DFT results

Calculations on wurtzite InAs (space group P63mc) (+3% uniaxial strain along [0001], other dimensions held) with LDA yield an elastic strain energy of 8.690 meV atom⁻¹ and a uniaxial stress σ (positive in tension) of 3.256 GPa.